DFT results

1. isolated system of one neutral carbon atom and one neutral gold atom, spin-polarized (unrestricted), lowest state found: scalar-relativistic r2SCAN difference between the numbers of majority- and minority-spin electrons at 0.2 Å 1, difference between the numbers of majority- and minority-spin electrons at 0.25 Å 1, difference between the numbers of majority- and minority-spin electrons at 0.3 Å 1, difference between the numbers of majority- and minority-spin electrons at 0.35 Å 1, difference between the numbers of majority- and minority-spin electrons at 0.4 Å 1, difference between the numbers of majority- and minority-spin electrons at 0.45 Å 1
2. isolated system of one neutral chlorine atom and one neutral rhodium atom, spin-polarized (unrestricted), lowest state found: scalar-relativistic MP2 (remark: unlike r2SCAN's) difference between the numbers of majority- and minority-spin electrons at 0.35 Å 0.00, difference between the numbers of majority- and minority-spin electrons at 1 Å 0.00
3. isolated system of one neutral gallium atom and one neutral gold atom, spin-polarized (unrestricted), lowest state found: scalar-relativistic LDA (remark: unlike r2SCAN's) difference between the numbers of majority- and minority-spin electrons at 1.2 Å 0.00
4. isolated system of one neutral neon atom and one neutral germanium atom, spin-polarized (unrestricted), lowest state found: scalar-relativistic r2SCAN difference between the numbers of majority- and minority-spin electrons at 0.45 Å 2, difference between the numbers of majority- and minority-spin electrons at 0.5 Å 2, difference between the numbers of majority- and minority-spin electrons at 0.6 Å 0.00, difference between the numbers of majority- and minority-spin electrons at 0.7 Å 2, difference between the numbers of majority- and minority-spin electrons at 0.8 Å 2, difference between the numbers of majority- and minority-spin electrons at 0.9 Å 2
5. isolated system of one neutral strontium atom and one neutral lead atom, spin-polarized (unrestricted), lowest state found: scalar-relativistic r2SCAN difference between the numbers of majority- and minority-spin electrons at 1.5 Å 0.00, difference between the numbers of majority- and minority-spin electrons at 1.6 Å 0.00, difference between the numbers of majority- and minority-spin electrons at 1.8 Å 0.00, difference between the numbers of majority- and minority-spin electrons at 2 Å 0.00, difference between the numbers of majority- and minority-spin electrons at 2.2 Å 2
6. isolated system of one neutral fluorine atom and one neutral lead atom, spin-polarized (unrestricted), lowest state found: scalar-relativistic PBE0 (remark: unlike r2SCAN's) difference between the numbers of majority- and minority-spin electrons at 0.35 Å 3, difference between the numbers of majority- and minority-spin electrons at 0.9 Å 1
7. isolated system of one neutral cobalt atom and one neutral iridium atom, spin-polarized (unrestricted), lowest state found: scalar-relativistic LDA (remark: unlike r2SCAN's) difference between the numbers of majority- and minority-spin electrons at 1.5 Å 2, difference between the numbers of majority- and minority-spin electrons at 2 Å 4
8. isolated system of one neutral ruthenium atom and one neutral tellurium atom, spin-polarized (unrestricted), lowest state found: scalar-relativistic r2SCAN difference between the numbers of majority- and minority-spin electrons at 0.35 Å 2, difference between the numbers of majority- and minority-spin electrons at 0.4 Å 4, difference between the numbers of majority- and minority-spin electrons at 0.45 Å 2, difference between the numbers of majority- and minority-spin electrons at 0.5 Å 4, difference between the numbers of majority- and minority-spin electrons at 0.6 Å 2, difference between the numbers of majority- and minority-spin electrons at 0.7 Å 2
9. an isolated pair of neutral Lu and Pt atoms, lowest electronic state found, spin-unrestricted: scalar-relativistic Hartree-Fock (remark: unlike r2SCAN's) difference between the numbers of majority- and minority-spin electrons at 0.6 Å 3, difference between the numbers of majority- and minority-spin electrons at 1 Å 3, difference between the numbers of majority- and minority-spin electrons at 1.1 Å 3, difference between the numbers of majority- and minority-spin electrons at 1.2 Å 3
10. isolated system of one neutral phosphorus atom and one neutral tellurium atom, spin-polarized (unrestricted), lowest state found: scalar-relativistic r2SCAN difference between the numbers of majority- and minority-spin electrons at 0.25 Å 1, difference between the numbers of majority- and minority-spin electrons at 0.3 Å 1, difference between the numbers of majority- and minority-spin electrons at 0.35 Å 1, difference between the numbers of majority- and minority-spin electrons at 0.45 Å 3, difference between the numbers of majority- and minority-spin electrons at 0.5 Å 3, difference between the numbers of majority- and minority-spin electrons at 0.6 Å 1
11. isolated system of one neutral titanium atom and one neutral tungsten atom, spin-polarized (unrestricted), lowest state found: scalar-relativistic r2SCAN difference between the numbers of majority- and minority-spin electrons at 1.3 Å 0.00, difference between the numbers of majority- and minority-spin electrons at 1.4 Å 0.00, difference between the numbers of majority- and minority-spin electrons at 1.5 Å 2, difference between the numbers of majority- and minority-spin electrons at 1.6 Å 2, difference between the numbers of majority- and minority-spin electrons at 2 Å 2
12. an isolated pair of neutral B and Mn atoms, lowest electronic state found, spin-unrestricted: scalar-relativistic Hartree-Fock (remark: unlike r2SCAN's) difference between the numbers of majority- and minority-spin electrons at 0.45 Å 2, difference between the numbers of majority- and minority-spin electrons at 0.5 Å 2, difference between the numbers of majority- and minority-spin electrons at 0.8 Å 4, difference between the numbers of majority- and minority-spin electrons at 0.9 Å 4, difference between the numbers of majority- and minority-spin electrons at 1 Å 4, difference between the numbers of majority- and minority-spin electrons at 1.1 Å 4
13. isolated system of one neutral phosphorus atom and one neutral argon atom, spin-polarized (unrestricted), lowest state found: scalar-relativistic CCSD(T) (remark: unlike r2SCAN's) difference between the numbers of majority- and minority-spin electrons at 0.15 Å 1, difference between the numbers of majority- and minority-spin electrons at 0.9 Å 1
14. an isolated pair of neutral He and Cl atoms, lowest electronic state found, spin-unrestricted: scalar-relativistic r2SCAN difference between the numbers of majority- and minority-spin electrons at 0.6 Å 1, difference between the numbers of majority- and minority-spin electrons at 0.7 Å 1, difference between the numbers of majority- and minority-spin electrons at 0.8 Å 1, difference between the numbers of majority- and minority-spin electrons at 0.9 Å 1, difference between the numbers of majority- and minority-spin electrons at 1 Å 1, difference between the numbers of majority- and minority-spin electrons at 1.1 Å 1
15. an isolated pair of neutral Cs and Re atoms, lowest electronic state found, spin-unrestricted: scalar-relativistic ωB97M-V (remark: unlike r2SCAN's) difference between the numbers of majority- and minority-spin electrons at 1.2 Å 0.00, difference between the numbers of majority- and minority-spin electrons at 1.8 Å 2, difference between the numbers of majority- and minority-spin electrons at 2 Å 2, difference between the numbers of majority- and minority-spin electrons at 2.2 Å 2
16. isolated system of one neutral chromium atom and one neutral cesium atom, spin-polarized (unrestricted), lowest state found: scalar-relativistic MP2 (remark: unlike r2SCAN's) difference between the numbers of majority- and minority-spin electrons at 1.6 Å 5
17. isolated system of one neutral chlorine atom and one neutral chromium atom, spin-polarized (unrestricted), lowest state found: scalar-relativistic r2SCAN difference between the numbers of majority- and minority-spin electrons at 1.1 Å 5, difference between the numbers of majority- and minority-spin electrons at 1.2 Å 5, difference between the numbers of majority- and minority-spin electrons at 1.3 Å 5, difference between the numbers of majority- and minority-spin electrons at 1.4 Å 5, difference between the numbers of majority- and minority-spin electrons at 1.5 Å 5, difference between the numbers of majority- and minority-spin electrons at 1.6 Å 5
18. isolated system of one neutral rubidium atom and one neutral tungsten atom, spin-polarized (unrestricted), lowest state found: scalar-relativistic r2SCAN difference between the numbers of majority- and minority-spin electrons at 0.8 Å 1, difference between the numbers of majority- and minority-spin electrons at 0.9 Å 1, difference between the numbers of majority- and minority-spin electrons at 1 Å 3, difference between the numbers of majority- and minority-spin electrons at 1.1 Å 1, difference between the numbers of majority- and minority-spin electrons at 1.2 Å 1, difference between the numbers of majority- and minority-spin electrons at 1.3 Å 3
19. isolated system of one neutral yttrium atom and one neutral platinum atom, spin-polarized (unrestricted), lowest state found: scalar-relativistic ωB97M-V (remark: unlike r2SCAN's) difference between the numbers of majority- and minority-spin electrons at 0.8 Å 1
20. isolated system of one neutral argon atom and one neutral scandium atom, spin-polarized (unrestricted), lowest state found: scalar-relativistic r2SCAN difference between the numbers of majority- and minority-spin electrons at 1.2 Å 1, difference between the numbers of majority- and minority-spin electrons at 1.3 Å 1, difference between the numbers of majority- and minority-spin electrons at 1.4 Å 1, difference between the numbers of majority- and minority-spin electrons at 1.5 Å 1, difference between the numbers of majority- and minority-spin electrons at 1.6 Å 1, difference between the numbers of majority- and minority-spin electrons at 1.8 Å 1
21. isolated system of one neutral argon atom and one neutral bismuth atom, spin-polarized (unrestricted), lowest state found: scalar-relativistic LDA (remark: unlike r2SCAN's) difference between the numbers of majority- and minority-spin electrons at 0.5 Å 1
22. isolated system of one neutral aluminum atom and one neutral calcium atom, spin-polarized (unrestricted), lowest state found: scalar-relativistic PBE0 (remark: unlike r2SCAN's) difference between the numbers of majority- and minority-spin electrons at 1.1 Å 1
23. an isolated pair of neutral Ne and Bi atoms, lowest electronic state found, spin-unrestricted: scalar-relativistic Hartree-Fock (remark: unlike r2SCAN's) difference between the numbers of majority- and minority-spin electrons at 0.25 Å 3
24. isolated system of one neutral neon atom and one neutral selenium atom, spin-polarized (unrestricted), lowest state found: scalar-relativistic r2SCAN difference between the numbers of majority- and minority-spin electrons at 0.15 Å 2, difference between the numbers of majority- and minority-spin electrons at 0.2 Å 2, difference between the numbers of majority- and minority-spin electrons at 0.25 Å 0.00, difference between the numbers of majority- and minority-spin electrons at 0.3 Å 0.00, difference between the numbers of majority- and minority-spin electrons at 0.35 Å 0.00, difference between the numbers of majority- and minority-spin electrons at 0.4 Å 0.00
25. isolated system of one neutral lithium atom and one neutral xenon atom, spin-polarized (unrestricted), lowest state found: scalar-relativistic ωB97M-V (remark: unlike r2SCAN's) difference between the numbers of majority- and minority-spin electrons at 0.1 Å 1
26. isolated system of one neutral nitrogen atom and one neutral lead atom, spin-polarized (unrestricted), lowest state found: scalar-relativistic r2SCAN difference between the numbers of majority- and minority-spin electrons at 0.5 Å 1, difference between the numbers of majority- and minority-spin electrons at 0.6 Å 1, difference between the numbers of majority- and minority-spin electrons at 0.7 Å 1, difference between the numbers of majority- and minority-spin electrons at 0.8 Å 1, difference between the numbers of majority- and minority-spin electrons at 0.9 Å 1, difference between the numbers of majority- and minority-spin electrons at 1 Å 1
27. an isolated pair of neutral Ca and Nb atoms, lowest electronic state found, spin-unrestricted: scalar-relativistic MP2 (remark: less sure, as one determinant describes the pair poorly; unlike r2SCAN's) difference between the numbers of majority- and minority-spin electrons at 2 Å 1
28. isolated system of one neutral carbon atom and one neutral iridium atom, spin-polarized (unrestricted), lowest state found: scalar-relativistic r2SCAN difference between the numbers of majority- and minority-spin electrons at 1.1 Å 1, difference between the numbers of majority- and minority-spin electrons at 1.2 Å 1, difference between the numbers of majority- and minority-spin electrons at 1.3 Å 1, difference between the numbers of majority- and minority-spin electrons at 1.4 Å 1
29. an isolated pair of neutral Li and V atoms, lowest electronic state found, spin-unrestricted: scalar-relativistic ωB97M-V (remark: unlike r2SCAN's) difference between the numbers of majority- and minority-spin electrons at 1.4 Å 4, difference between the numbers of majority- and minority-spin electrons at 1.5 Å 4, difference between the numbers of majority- and minority-spin electrons at 1.6 Å 4
30. isolated system of one neutral mercury atom and one neutral bismuth atom, spin-polarized (unrestricted), lowest state found: scalar-relativistic Hartree-Fock (remark: unlike r2SCAN's) difference between the numbers of majority- and minority-spin electrons at 2.2 Å 3
31. an isolated pair of neutral Kr and Ag atoms, lowest electronic state found, spin-unrestricted: scalar-relativistic r2SCAN difference between the numbers of majority- and minority-spin electrons at 1.4 Å 1, difference between the numbers of majority- and minority-spin electrons at 1.5 Å 1, difference between the numbers of majority- and minority-spin electrons at 1.6 Å 1, difference between the numbers of majority- and minority-spin electrons at 1.8 Å 1, difference between the numbers of majority- and minority-spin electrons at 2 Å 1, difference between the numbers of majority- and minority-spin electrons at 2.2 Å 1
32. isolated system of one neutral oxygen atom and one neutral tantalum atom, spin-polarized (unrestricted), lowest state found: scalar-relativistic r2SCAN difference between the numbers of majority- and minority-spin electrons at 0.2 Å 1, difference between the numbers of majority- and minority-spin electrons at 0.25 Å 1, difference between the numbers of majority- and minority-spin electrons at 0.3 Å 1, difference between the numbers of majority- and minority-spin electrons at 0.35 Å 1, difference between the numbers of majority- and minority-spin electrons at 0.4 Å 1, difference between the numbers of majority- and minority-spin electrons at 0.45 Å 1